* HgAl2S4 (I-4): r2SCAN+rVV10 formation energy per atom -0.99 eV/atom